Calculated properties

| Crystal | Space group | System | Theory | Remark | Result |
|---|---|---|---|---|---|
| bare W(110) slab | - | surface W atom (bonded to 10 W, and to O of the adsorbate; 0.2 Å above the adsorbate-free surface's top heavy atom) beside reacted WOCl4 (split into ClOW (on W) and 3 × Cl (on W)), coverage 0.88 × 10¹⁴ cm⁻² | r²SCAN on r²SCAN+rVV10 geometries | other products may be lower | Bader charge on W in the ground state 0.54 e; W Bader charge (core-hole state, incl. hole charge) -0.04 e |
| clean (001) face of TiSi2 in the C54 structure | - | W atom (in Cl4W; bonded to 4 Cl, and to 2 Si and 2 Ti of the surface) of reacted WCl5 (split into Cl4W (on Si and Ti) and Cl (on Ti)), coverage 0.64 × 10¹⁴ cm⁻² | r²SCAN on r²SCAN+rVV10 geometries | the thin slab distorts; the surface is metastable, as it has a lower form; other products may be lower | Bader charge on W in the ground state 0.85 e; W Bader charge (core-hole state, incl. hole charge) 0.34 e; local spin moment ms(W) in the ground state 0.74 μ_B; local spin moment ms(W) with the core hole present 0.01 μ_B; extra electrons in the adsorbate's Bader volumes with the core hole relative to the ground state (overestimate of charge transfer) 1.36 |
| excess W atom in non-crystalline GeSe | - | charge state +4, averaged over the lowest-energy site in each cell | r2SCAN | a learned potential made the glass | Bader charge of W 1.07 e; total magnetisation 0.0 μ_B |
| W(110)/amorphous Al2O3/W(110) stack | - | W atom (bonded to 2 Al at 2.56 to 2.61 Å and 10 W at 2.64 to 3.25 Å; in the electrode's outer plane) in a stack | r2SCAN | one small model of the interface; the stack has a lower, rebuilt form | Bader charge on W in the ground state -0.91 e |
| interstitial W solute atom in organically modified silicate glass (SiCOH) with two methyl groups to every three Si | - | charge state +2, averaged over the lowest-energy site in each cell | r2SCAN | the glass is a bond-switching model | Bader charge of W 1.93 e; total magnetisation 2 μ_B |
| excess W atom in non-crystalline W64B20N16 | - | initial guess: largest voids, structure relaxed, mean across sites | r2SCAN | a learned potential made the glass | Bader charge of W at rest 0.70 e; Bader volume of W at its equilibrium site 13.9 Å^3; magnetic moment of W at its equilibrium site 0 μ_B; dNN of W at its relaxed site 2.03 Å |
| B2Nb | P6/mmm | vacancy-mediated tungsten diffusion, on the Nb sublattice, in a pair with one Nb vacancy | r2SCAN | - | Q_Bader(W), lowest-energy state 1.13 e; m_W, lowest-energy state 0 μ_B; relaxation volume Ω_rel of the lowest-energy state -6.5 Å^3; shortest W–B interatomic distance in the most stable configuration 2.39 Å; shortest W–Nb interatomic distance in the most stable configuration 3.07 Å |
| pristine GaN(10-10) | - | W atom (in C6O5W; bonded to 6 C, and to Ga of the surface) of reacted W(CO)6 (split into C6O5W (on Ga and N) and O (on Ga)), coverage 1.01 × 10¹⁴ cm⁻² | r²SCAN on r²SCAN+rVV10 geometries | other products may be lower | Bader charge on W in the ground state 1.56 e; W Bader charge (core-hole state, incl. hole charge) 1.25 e; extra electrons in the adsorbate's Bader volumes with the core hole relative to the ground state (overestimate of charge transfer) 0.41 |
| Al2Cu | I4/mcm | substitutional-interstitial W-O pair (W on the Al site), θ structure, 96-site cell, d = 3.59 Å, 1 host atom neighbouring both, O with 4 Al neighbours | r2SCAN | leaves out electrons at density maxima between the atoms | Bader charge on W -1.07 e; Bader charge on O -1.82 e |